* Li2LuCl5 [I4/m], (100) surface, 4.0 Å film: DFT-PBE conduction band minimum below the vacuum level 4.7 eV
* InGaAl2Se6 [P1]: DFT-PBEsol G_Hill 18.50 GPa, polycrystalline Young's modulus (Hill) 46.02 GPa, maximum phonon frequency at Γ (simulation cell) 402.0 cm⁻¹, GaAlSe3–InAlSe3 mixing energy (Cc endmembers as reference) 2.001 meV per atom, Voigt-Reuss-Hill Poisson ratio ν_VRH 0.244, longitudinal sound speed in the polycrystalline material 3.435 km s⁻¹
* In3AlAs4 [No. 215], Zn_Al, 1 of 4 replaced: DFT (LDA) theoretical energy separation between the highest filled and lowest empty states 0.000 eV
* CsKH6SnO6 [No. 146]: DFT-PBE E_f -1.3 eV per atom
* ZnMnTe2(10-10) surface [No. 164], film 7.1 angstroms in thickness: DFT-PBE density of states within about 0.2 eV of the Fermi energy 0.395 states/eV per atom, spin polarization near the Fermi level -14.93 %, maximum spin magnetic moment on a single atom 4.157 Bohr magnetons
* ScInN2 [R-3m]: DFT (LDA) (remark: doubtful: it includes the strain energy of another functional's geometry) E_f -1.3 eV per atom
* InSc2YN4 [No. 99], V_N (q = 0) (next to 1 In, 1 Sc and 4 Y), 32 atoms per supercell: DFT-PBE average displacement of first-nearest-neighbor atoms away from the defect site 0.034 angstrom, maximum host-atom displacement 0.141 angstrom
* AlCuSSe [No. 9]: DFT (LDA) electron band mass 0.17 m_e
* IrLaGe3(100) surface [No. 107], film 4.5 angstroms in thickness: DFT-r2SCAN surface energy σ 1.1 J/m²
* SnSi3 [R3m], B substituting for Si (next to 3 Si and 1 Sn), 1 in 21: MACE-MPA-0 (machine-learned potential) substitution energy 1.1 eV
* GaNO4 [I-4], (100) surface, 9.1 Å film: HSE06@PBE theoretical E_g 5.2 eV
* Mo2SeTe3 [P3m1], As substituting for Te (site 1 of 3), 1 in 12: DFT (LDA) (remark: doubtful: it includes the strain energy of another functional's geometry) substitution energy 0.6 eV